{"compound": "C2H4N2NiS4", "space_group": "P21/c", "method": "HISS", "computed smallest direct gap [eV]": 3.808}
{"compound": "ScGaInYN4", "space_group": "Pm", "method": "GGA-PBEsol", "computed smallest direct gap [eV]": 1.904}
{"compound": "Mg2Cd5Te7", "space_group": "R3m", "system": "+1.5% equibiaxial strain in (0001)", "method": "r²SCAN", "computed smallest direct gap [eV]": 1.401}
{"compound": "AgNa2VSe4", "space_group": "I-42m", "system": "in the KNa2VSe4 lattice", "method": "GGA-PBEsol", "computed smallest direct gap [eV]": 0.302}
{"compound": "C9H5N", "space_group": "P-1", "system": "at 2 GPa", "method": "SCC-DFTB+LJ (tight binding)", "computed smallest direct gap [eV]": 3.593}
{"compound": "Bi2GeO5", "space_group": "Cmc21", "method": "HSE", "computed smallest direct gap [eV]": 3.850, "median energy of the optical transitions [eV]": 8.130, "experiment": "Bi2GeO5 (orthorhombic, Cmc21): optical gap = 3.35 eV (powder, nanostructure, from absorption edge near 370 nm, nanosheet microflowers, UV-vis diffuse reflectance)"}
{"compound": "C18H12Br4", "space_group": "P-1", "method": "M06-HF", "computed smallest direct gap [eV]": 6.739}
{"compound": "AgAuGa2Se4", "space_group": "I-4", "system": "[100] axis strained by +2.25%, remaining dimensions unchanged", "method": "HSE", "computed smallest direct gap [eV]": 0.750, "energy relative to the unstrained cell [meV/atom]": 2.872, "uniaxial stress, positive in tension [GPa]": 1.727}
{"compound": "AgBaCoH6", "space_group": "F-43m", "method": "r²SCAN-L", "computed smallest direct gap [eV]": 2.308}
{"compound": "CuBSSe", "space_group": "Cc", "system": "pressurized to 8 GPa", "method": "HSE", "computed smallest direct gap [eV]": 2.186, "hole mass (harmonic mean over directions) [m_e]": 0.362}
{"compound": "Ba2ZnO3", "space_group": "Immm", "system": "[100] axis strained by +2%, remaining dimensions unchanged", "method": "HSE", "computed smallest direct gap [eV]": 2.158, "hole mass (harmonic mean over directions) [m_e]": 1.538, "energy relative to the unstrained cell [meV/atom]": 2.334, "uniaxial stress, positive in tension [GPa]": 2.340}
{"compound": "MgSnSSe", "space_group": "P63mc", "system": "in the CdSnSSe lattice", "method": "r²SCAN+rVV10", "computed smallest direct gap [eV]": 1.857}
{"compound": "AtBr2F", "space_group": "Cmc21", "method": "HISS+SOC", "computed smallest direct gap [eV]": 2.859, "hole mass (harmonic mean over directions) [m_e]": 2.873}
{"compound": "LiCu2AgZrSe4", "space_group": "P-42m", "system": "+1.5% shear strain between [001] and [100]", "method": "HSE", "computed smallest direct gap [eV]": 2.702, "energy relative to the unstrained cell [meV/atom]": 0.268, "shear stress [GPa]": 0.240}
{"compound": "C22H12Se4", "space_group": "P-1", "system": "on the lattice of C22H12S4", "method": "DD-RSH-CAM", "computed smallest direct gap [eV]": 2.938}
{"compound": "Ga4BP5", "space_group": "R3m", "system": "at 9 GPa", "method": "PBEsol+D3", "computed smallest direct gap [eV]": 0.832}